[PET-OMat-S (machine-learned potential)] MnPt5Fe2 in I4/mmm (remark: not the ground state): formation energy = -0.25 eV/atom
[HSE06] rhombohedral Ni₃Zn₃Ge in R-3m: formation energy = -0.22 eV/atom